Simulation summary

Within r²SCAN+rVV10, Na5Li(C2O4)3 (space group P-1) is found to have a bulk modulus of 45 GPa.
Within DFT (r2SCAN), the (10-11) surface plane of Cu2S (space group P-31c, no. 163) (remark: perhaps lowered by a distortion) is found to have a surface energy of 0.07 J/m².
Within DFT (PBEsol), interstitial H in Pt2PbSn (space group P-6m2) is found to have a binding energy of one added H atom of -0.58 eV, a volume that one added H atom takes up of 6.5 Å³ and a change of the cell's net moment with one H atom added of 0.00 μB.
TlTaS2 (space group P6_3/mmc, no. 194) was studied in r²SCAN+rVV10, where its volume equals 20.7 Å³ per atom.
The (001) surface of LaEuN3 (space group Cmcm) was studied in DFT (r2SCAN), where its surface energy equals 0.69 J/m².
Within r²SCAN+rVV10, KPbCl3 (space group Pnma, no. 62) is found to have a bulk modulus of 22 GPa.
The (100) surface plane of TiSi2P2SeS (space group Pnma, no. 62) was studied in DFT (r2SCAN), where its surface energy equals 0.03 J/m².
NiIr11PtCdSn12Bi2 (space group P3m1, no. 156) was studied in DFT (r2SCAN), where its density equals 12.68 g/cm³, its energy above competing phases equals 44 meV/atom, its cohesive energy equals 4.98 eV/atom and its states at Fermi level equals 0.41 per eV per atom.
Within DFT (r2SCAN), ScMn2Co2Ni2Sb3 (space group I-4m2) is found to have a formation energy of -0.41 eV per atom.
Within DFT (r2SCAN), VMnAu2 (space group P4mm, no. 99) is found to have a density of 12.77 g/cm³, a cohesive energy of 3.89 eV/atom and a states at Fermi level of 0.53 per eV per atom.
Within DFT (r2SCAN), SnMoO4 (space group Pnma, no. 62) is found to have a shear modulus of 15 GPa and a Young's modulus of 35 GPa.
Within r²SCAN+U, Cs8Mo3AsO16 (space group P-1, no. 2) (no spin) is found to have a density of 4.31 g/cm³.
The (010) surface plane of NaZn6Mo16TcO56 (space group P1, no. 1) was studied in DFT (r2SCAN), where its surface energy equals 0.18 J/m².
Within r²SCAN+rVV10, BaLa2GeSe2 (space group P-3m1, no. 164) is found to have a magnetic moment of 0.00 μB per atom.
CsPd2Rh2O8 (space group P2_1/m, no. 11) was studied in DFT (r2SCAN), where its formation energy equals -0.88 eV per atom.
RhTc2O6 (space group P4_2/mnm, no. 136) (no spin) was studied in DFT (r2SCAN), where its formation energy equals -1.38 eV per atom.
Ir15Cu (space group Im-3m, no. 229) (no spin) was studied in DFT (r2SCAN), where its formation energy equals 0.02 eV per atom.
Fe2AlB2 (space group Cmmm, no. 65) was studied in DFT (r2SCAN), where its formation energy equals -0.31 eV per atom.
Within r²SCAN+rVV10, the (20-1) surface plane of Mg2MnN2 (space group C2/m, no. 12) is found to have a surface energy of 1.34 J/m².
The (11-20) surface plane of K4H(OH)3 (space group R3m, no. 160) was studied in DFT (r2SCAN), where its surface energy equals 0.16 J/m².
The (101) surface plane of Sc5Hf2Ta3Os10 (space group I4/mmm, no. 139) was studied in DFT (r2SCAN), where its surface energy equals 2.94 J/m².
MgGa2Al2O7 (space group P2_1/m, no. 11) was studied in TASK, where its calculated band gap equals 4.52 eV.
Within DFT (r2SCAN), ThMnSi (space group P4/nmm, no. 129) is found to have a volume of 20.8 Å³ per atom.
Within DFT (r2SCAN), MgMnSc4S8 (space group F-43m, no. 216) is found to have a density of 2.85 g/cm³, an energy above competing phases of 0 meV/atom and a cohesive energy of 5.16 eV/atom.